Calculated properties

ωB97M-V//ωB97X-D3(BJ) run on gaseous ZnEt2(NH3), name: amminediethylzinc (remark: not checked against measurements) finished: vertical ionization potential = 8.02 eV, ionization energy (adiabatic) = 7.22 eV
r2SCAN-D4//ωB97X-D3(BJ) run on gaseous Ni(acac), name: (acetylacetonato)nickel (remark: not checked against measurements) finished: vertical ionization potential = 7.22 eV, ionization energy (adiabatic) = 7.10 eV, vertical electron affinity = 0.47 eV, adiabatic electron affinity = 0.51 eV, E(neutral) − E(anion) at the anion's equilibrium geometry = 0.87 eV
CCSD(T)//ωB97X-D3(BJ) run on gaseous SnMe2(OH)2, name: dihydroxodimethyltin (remark: not checked against measurements) finished: vertical ionization potential = 10.34 eV, ionization energy (adiabatic) = 9.75 eV, adiabatic electron affinity = 0.00 eV, E(neutral) − E(anion) at the anion's equilibrium geometry = 1.56 eV
PBE0-D3(BJ)//ωB97X-D3(BJ) run on gaseous SiMe, name: methylsilicon (remark: not checked against measurements) finished: vertical ionization potential = 7.20 eV, ionization energy (adiabatic) = 7.10 eV, vertical electron affinity = 0.83 eV, E(neutral) − E(anion) at the anion's equilibrium geometry = 0.96 eV
PBE0-D3(BJ)//ωB97X-D3(BJ) run on gaseous AlMeI, name: iodo(methyl)aluminium (remark: not checked against measurements) finished: vertical ionization potential = 7.59 eV, vertical electron affinity = 1.17 eV, adiabatic electron affinity = 1.67 eV, E(neutral) − E(anion) at the anion's equilibrium geometry = 2.02 eV
CCSD(T)//ωB97X-D3(BJ) run on gaseous AlCl(OH)2, name: chlorodihydroxoaluminium (remark: not checked against measurements) finished: vertical ionization potential = 12.10 eV, ionization energy (adiabatic) = 11.30 eV, adiabatic electron affinity = 0.44 eV, E(neutral) − E(anion) at the anion's equilibrium geometry = 1.79 eV
B2GP-PLYP-D3(BJ)//ωB97X-D3(BJ) run on gaseous RuO3, name: ruthenium trioxide (remark: spin-contaminated) finished: vertical ionization potential = 11.15 eV
CCSD(T)//ωB97X-D3(BJ) run on gaseous IF2, name: iodine difluoride (remark: not checked against measurements) finished: vertical ionization potential = 11.04 eV, ionization energy (adiabatic) = 9.74 eV, vertical electron affinity = 3.46 eV, adiabatic electron affinity = 4.04 eV, E(neutral) − E(anion) at the anion's equilibrium geometry = 4.17 eV
ωB97M-V//ωB97X-D3(BJ) run on gaseous SOBr, name: bromooxosulfur (remark: not checked against measurements) finished: vertical ionization potential = 9.58 eV, ionization energy (adiabatic) = 9.37 eV, vertical electron affinity = 1.64 eV
r2SCAN-D4//ωB97X-D3(BJ) run on gaseous AgCl(PH3), name: chloro(phosphine)silver (remark: not checked against measurements) finished: vertical ionization potential = 9.36 eV, ionization energy (adiabatic) = 9.32 eV, vertical electron affinity = 0.25 eV, adiabatic electron affinity = 0.52 eV, E(neutral) − E(anion) at the anion's equilibrium geometry = 1.20 eV
ωB97M-V//ωB97X-D3(BJ) run on gaseous GeCl3(OEt), name: trichloro(ethoxy)germane (remark: not checked against measurements) finished: vertical ionization potential = 10.90 eV, vertical electron affinity = 0.06 eV, adiabatic electron affinity = 1.62 eV, E(neutral) − E(anion) at the anion's equilibrium geometry = 3.35 eV
ωB97M-V//ωB97X-D3(BJ) run on gaseous GeOF2, name: difluorooxogermanium finished: vertical ionization potential = 11.87 eV
PBE0-D3(BJ)//ωB97X-D3(BJ) run on gaseous TaFCl, name: chlorofluorotantalum (remark: not checked against measurements; a ground state's spin is unsure) finished: vertical ionization potential = 8.37 eV, ionization energy (adiabatic) = 7.92 eV, vertical electron affinity = 1.27 eV, adiabatic electron affinity = 1.27 eV, E(neutral) − E(anion) at the anion's equilibrium geometry = 1.35 eV
CCSD(T)//ωB97X-D3(BJ) run on gaseous Ge(NH2)3, name: triamidogermanium (remark: not checked against measurements) finished: vertical ionization potential = 7.19 eV, ionization energy (adiabatic) = 6.01 eV, vertical electron affinity = 0.90 eV, adiabatic electron affinity = 1.56 eV, E(neutral) − E(anion) at the anion's equilibrium geometry = 2.14 eV
B2GP-PLYP-D3(BJ)//ωB97X-D3(BJ) run on gaseous Co(CO)3, name: tricarbonylcobalt (remark: spin-contaminated) finished: vertical ionization potential = 7.62 eV
B2GP-PLYP-D3(BJ)//ωB97X-D3(BJ) run on gaseous Mg(OH)(OEt), name: ethoxo(hydroxo)magnesium (remark: not checked against measurements) finished: vertical ionization potential = 9.64 eV, ionization energy (adiabatic) = 9.14 eV, adiabatic electron affinity = 0.32 eV, E(neutral) − E(anion) at the anion's equilibrium geometry = 1.09 eV
PBE0-D3(BJ)//ωB97X-D3(BJ) run on gaseous SnCl(OH)2, name: chlorodihydroxotin (remark: not checked against measurements) finished: vertical ionization potential = 9.22 eV, ionization energy (adiabatic) = 8.31 eV, vertical electron affinity = 2.49 eV, adiabatic electron affinity = 3.31 eV, E(neutral) − E(anion) at the anion's equilibrium geometry = 3.94 eV
r2SCAN-D4//ωB97X-D3(BJ) run on gaseous Rh(C5Me5)(CO), name: carbonyl(pentamethylcyclopentadienyl)rhodium (remark: not checked against measurements; a ground state's spin is unsure) finished: vertical ionization potential = 6.04 eV, ionization energy (adiabatic) = 5.91 eV, vertical electron affinity = 0.97 eV, adiabatic electron affinity = 1.37 eV
PBE0-D3(BJ)//ωB97X-D3(BJ) run on gaseous RuF(CO)2, name: dicarbonylfluororuthenium (remark: not checked against measurements) finished: vertical ionization potential = 9.85 eV, vertical electron affinity = 2.24 eV, adiabatic electron affinity = 2.46 eV, E(neutral) − E(anion) at the anion's equilibrium geometry = 2.63 eV
r2SCAN-D4//ωB97X-D3(BJ) run on gaseous SnF(NH2)3, name: triamidofluorotin (remark: not checked against measurements) finished: vertical ionization potential = 9.32 eV, ionization energy (adiabatic) = 8.76 eV, adiabatic electron affinity = 0.70 eV, E(neutral) − E(anion) at the anion's equilibrium geometry = 1.96 eV
CCSD(T)//ωB97X-D3(BJ) run on gaseous Zn(OMe)2, name: dimethoxozinc (remark: not checked against measurements) finished: vertical ionization potential = 10.00 eV, ionization energy (adiabatic) = 9.60 eV, adiabatic electron affinity = 0.38 eV, E(neutral) − E(anion) at the anion's equilibrium geometry = 1.66 eV
B2GP-PLYP-D3(BJ)//ωB97X-D3(BJ) run on gaseous GaH2(SiMe3), name: dihydrido(trimethylsilyl)gallium (remark: not checked against measurements) finished: vertical ionization potential = 8.81 eV, ionization energy (adiabatic) = 7.90 eV, vertical electron affinity = 0.31 eV, adiabatic electron affinity = 0.50 eV, E(neutral) − E(anion) at the anion's equilibrium geometry = 0.99 eV
r2SCAN-D4//ωB97X-D3(BJ) run on gaseous Se(iPr)2, name: diisopropylselenium (remark: this method's mean absolute error is over its lab check's limit) finished: vertical ionization potential = 7.82 eV
CCSD(T)//ωB97X-D3(BJ) run on gaseous AlCl(OH2), name: aquachloroaluminium (remark: not checked against measurements) finished: vertical ionization potential = 8.42 eV, ionization energy (adiabatic) = 7.59 eV, adiabatic electron affinity for forming the anion as weakly bound fragments = 0.24 eV, anion VDE (anion is a weakly bound complex of fragments) = 0.68 eV
CCSD(T)//ωB97X-D3(BJ) run on gaseous TeMe(NHMe), name: methyl(methylamido)tellurium (remark: not checked against measurements) finished: vertical ionization potential = 8.00 eV, ionization energy (adiabatic) = 7.40 eV
PBE0-D3(BJ)//ωB97X-D3(BJ) run on gaseous SeCl(OEt), name: chloro(ethoxo)selenium (remark: not checked against measurements) finished: vertical ionization potential = 8.78 eV, ionization energy (adiabatic) = 8.45 eV, vertical electron affinity = 0.18 eV, adiabatic electron affinity = 1.71 eV, E(neutral) − E(anion) at the anion's equilibrium geometry = 3.33 eV
r2SCAN-D4//ωB97X-D3(BJ) run on gaseous SbH2(SiMe3), name: dihydrido(trimethylsilyl)antimony (remark: not checked against measurements) finished: vertical ionization potential = 8.37 eV, ionization energy (adiabatic) = 7.78 eV
PBE0-D3(BJ)//ωB97X-D3(BJ) run on gaseous Co(SiCl3)(CO), name: carbonyl(trichlorosilyl)cobalt (remark: not checked against measurements) finished: vertical ionization potential = 9.03 eV, adiabatic ionization energy (rearranged cation) = 7.57 eV, vertical electron affinity = 1.61 eV, adiabatic electron affinity = 2.07 eV, E(neutral) − E(anion) at the anion's equilibrium geometry = 2.37 eV
ωB97M-V//ωB97X-D3(BJ) run on gaseous CrO2Br, name: bromodioxochromium (remark: not checked against measurements; the double hybrid and the other functionals disagree; spin-contaminated) finished: vertical ionization potential = 10.95 eV
r2SCAN-D4//ωB97X-D3(BJ) run on gaseous In(NCO)3, name: tris(isocyanato)indium (remark: not checked against measurements) finished: vertical ionization potential = 10.25 eV, ionization energy (adiabatic) = 10.27 eV, vertical electron affinity = 1.12 eV, adiabatic electron affinity = 2.89 eV, E(neutral) − E(anion) at the anion's equilibrium geometry = 3.79 eV
CCSD(T)//ωB97X-D3(BJ) run on gaseous SnH(NH2), name: amidohydridotin (remark: not checked against measurements) finished: vertical ionization potential = 8.83 eV, ionization energy (adiabatic) = 8.56 eV, vertical electron affinity = 0.29 eV, adiabatic electron affinity = 0.51 eV, E(neutral) − E(anion) at the anion's equilibrium geometry = 0.68 eV
ωB97M-V//ωB97X-D3(BJ) run on gaseous CFCl3, name: trichlorofluoromethane finished: vertical ionization potential = 11.66 eV